DFT results

- amorphous InGaZnO4, In atom (bonded to 5 O at 2.11 to 2.26 Å), defect-free, quenched sample 7: LAK on r²SCAN geometries (remark: such values missed their lab check, which had only other elements; a learned potential made the glass) quadrupole coupling C_Q of ¹¹⁵In -94 MHz